First-principles data

ilmenite-type LiO3Ta (R-3) / r2SCAN / n-type DOS effective mass: 15 m₀ / effective density of states in the conduction band at 300 K: 1.5e+21 per cm³ / splitting between the lowest and second-lowest conduction bands: 0.01 eV / hole effective mass: 2.4 m₀ / DOS effective mass m*_DOS (holes): 8.1 m₀ / N_v at 300 K: 5.8e+20 per cm³